DFT results

According to r2SCAN-D4/SMD//B3LYP-D4 with no outer waters, the reaction [Cu(H₂O)₆]²⁺ + C₃H₁₀N₂ ⇌ [Cu(C₃H₁₀N₂)(H₂O)₃]²⁺ + 3 H₂O in aqueous solution (ligand, in any protonation state: 1,3-diaminopropane) (remark: the same calculation in ωB97M-V/SMD missed its lab check; the method's mean absolute error on like measurements is 8.8 log units; a structure keeps a stray imaginary mode) has a decadic logarithm of the complexation constant at 25 °C of 20.2.

According to LC-ωPBE-D3(BJ)/SMD//B3LYP-D4 with no outer waters, the binding of C₂O₄²⁻ to [In(H₂O)₆]³⁺ in water to give [In(C₂O₄)(H₂O)₄]⁺ and 2 H₂O (ligand, in any protonation state: oxalate) (remark: the same calculation in ωB97M-V/SMD missed its lab check; the method's mean absolute error on like measurements is 8.8 log units) has a decadic logarithm of the complexation constant at 25 °C of 20.7.

At the LC-ωPBE-D3(BJ)/SMD//B3LYP-D4 with no outer waters level, the aqueous equilibrium [MnCl3(H2O)2]⁻ + Cl⁻ ⇌ [MnCl4]²⁻ + 2 H2O (remark: the same calculation in ωB97M-V/SMD missed its lab check; the method's mean absolute error on like measurements is 8.8 log units) shows a decadic logarithm of the complexation constant at 25 °C of 7.2.

At the r2SCAN-D4/SMD//B3LYP-D4 with no outer waters level, the aqueous equilibrium [Y(H2O)8]³⁺ + SO4²⁻ ⇌ [Y(SO4)(H2O)7]⁺ + H2O (ligand, in any protonation state: sulfate) (remark: the same calculation in ωB97M-V/SMD missed its lab check; the method's mean absolute error on like measurements is 8.8 log units) shows a decadic logarithm of the complexation constant at 25 °C of 12.9.

At the ωB97M-V/SMD//B3LYP-D4 with no outer waters level, the binding of C₄H₅NO₄²⁻ to [Al(H₂O)₆]³⁺ in water to give [Al(C₄H₅NO₄)(H₂O)₃]⁺ and 3 H₂O (ligand, in any protonation state: iminodiacetate) (remark: this method missed its lab check; the method's mean absolute error on like measurements is 8.1 log units) shows a decadic logarithm of the complexation constant at 25 °C of 30.3 and a standard Gibbs free energy change for the reaction at 25 °C of -173.0 kJ mol⁻¹.

According to r2SCAN-D4/SMD//B3LYP-D4 with 12 explicit outer waters, the aqueous equilibrium [Ag(H2O)4]⁺ + C6H5N3 ⇌ [Ag(C6H5N3)(H2O)3]⁺ + H2O (ligand, in any protonation state: benzotriazole) (remark: the same calculation in ωB97M-V/SMD missed its lab check; the method's mean absolute error on like measurements is 1.9 log units) has a decadic logarithm of the complexation constant at 25 °C of 1.1.

According to ωB97M-V/SMD//B3LYP-D4 with no outer waters, the aqueous equilibrium [Ag(H2O)5]⁺ + NH3 ⇌ [Ag(NH3)(H2O)3]⁺ + 2 H2O (remark: this method missed its lab check; the method's mean absolute error on like measurements is 8.1 log units; a structure keeps a stray imaginary mode) has a decadic logarithm of the complexation constant at 25 °C of 6.9 and a standard Gibbs free energy change for the reaction at 25 °C of -39.6 kJ mol⁻¹.

At the r2SCAN-D4/SMD//B3LYP-D4 with no outer waters level, the aqueous equilibrium [CeF5]²⁻ + F⁻ ⇌ [CeF6]³⁻ (remark: the same calculation in ωB97M-V/SMD missed its lab check; the method's mean absolute error on like measurements is 8.8 log units; Ce's f orbital was held fixed, which can move it by several kJ/mol) shows a decadic logarithm of the complexation constant at 25 °C of 7.1.

According to ωB97M-V/SMD//B3LYP-D4 with 12 explicit outer waters, ligand substitution in aqueous medium according to [Ag(H₂O)₄]⁺ + C₂H₄NO₂⁻ → [Ag(C₂H₄NO₂)(H₂O)₂] + 2 H₂O (ligand, in any protonation state: glycinate) (remark: this method missed its lab check; the method's mean absolute error on like measurements is 1.8 log units) has a decadic logarithm of the complexation constant at 25 °C of 1.6 and a standard Gibbs free energy change for the reaction at 25 °C of -9.2 kJ mol⁻¹.

At the ωB97M-V/SMD//B3LYP-D4 with 12 explicit outer waters level, the aqueous equilibrium [Zn(H2O)6]²⁺ + C3H5NO2S²⁻ ⇌ [Zn(C3H5NO2S)(H2O)2] + 4 H2O (ligand, in any protonation state: L-cysteinate) (remark: this method missed its lab check; the method's mean absolute error on like measurements is 1.8 log units) shows a decadic logarithm of the complexation constant at 25 °C of 13.3 and a standard Gibbs free energy change for the reaction at 25 °C of -75.7 kJ mol⁻¹.

At the r2SCAN-D4/SMD//B3LYP-D4 with no outer waters level, the aqueous equilibrium [Hf(H2O)8]⁴⁺ + F⁻ ⇌ [HfF(H2O)7]³⁺ + H2O (remark: the same calculation in ωB97M-V/SMD missed its lab check; the method's mean absolute error on like measurements is 8.8 log units) shows a decadic logarithm of the complexation constant at 25 °C of 29.3.

According to r2SCAN-D4/SMD//B3LYP-D4 with 12 explicit outer waters, the reaction of aqueous ZnF₂(H₂O)₄ with F⁻ to form ZnF₃(H₂O)₂⁻ and 2 H₂O (remark: the same calculation in ωB97M-V/SMD missed its lab check; the method's mean absolute error on like measurements is 1.9 log units) has a decadic logarithm of the complexation constant at 25 °C of -1.4.